Task: estimate the r2SCAN meta-GGA result for AgWSbO6 (P-31c).
Answer: me* 0.68 m0

Task: estimate the r2SCAN+rVV10 result for K5AgI4 (I4/mmm).
Answer: me* 0.60 m0